Simulation summary

| Formula | Case | Functional | Remark | Infrared intensity (per cell, field normal to the surface) [km/mol] |
|---|---|---|---|---|
| β-Si3N4(0001) with 6.0 NH2 and 6.0 NH per nm² | band of the bend of NH bonded to two Si (the higher in wavenumber of 2 such; 2 modes per cell) at the reacting site before the step N-H* + MoF6 → N-MoF5* + HF, 1.5 nm² cell | PBEsol | not checked against measurements; other bonds also changed, which the equation doesn't show | 21 |